Simulation summary

Calculations on BiScO3 [I4/m] with DFT (r2SCAN) yield a formation energy per atom of -2.50 eV/atom.
Calculations on TaIrGe(100) [Pnma] with DFT (r2SCAN) yield a surface energy of 1.95 J/m^2.
Calculations on KBC6H2 [C2/m] with DFT (r2SCAN) yield a formation energy per atom of -0.09 eV/atom.
With r²SCAN+rVV10, we obtain for K3SbS3 [P2_13] a ρ of 2.69 g/cm³, an energy relative to the most stable decomposition products of -107 meV/atom and a cohesion energy of 3.29 eV/atom.
Calculations on LiLu2CuSe4 [Pmc21] with DFT (r2SCAN) yield an atomic volume of 22.9 A^3/atom.
With DFT-PBEsol, we obtain for Ba4PbAcIn2O10 [P4/mmm] an atomic volume of 17.3 A^3/atom.
Calculations on Bi10Ge4O23 [P1] with hybrid DFT (HSE06) yield a calculated minimum direct band gap of 3.54 eV.
With DFT (r2SCAN), we obtain for K3Sc2H9 [P6_3/m] an atomic volume of 23.2 A^3/atom.
With DFT (r2SCAN), we obtain for Pt10As3Te17 [Cm] (no spin) an atomic volume of 24.9 A^3/atom.
Calculations on TiSi6(BH4)4F24 [C2] with DFT (r2SCAN) yield a formation energy per atom of -2.04 eV/atom.
Calculations on TaVHgC [P-3m1] with DFT (r2SCAN) yield an atomic volume of 14.6 A^3/atom.
Calculations on Hg2GeTe2Se2 [C2] with r²SCAN+rVV10 (remark: with spin-orbit coupling) yield an energy relative to the most stable decomposition products of 31 meV/atom.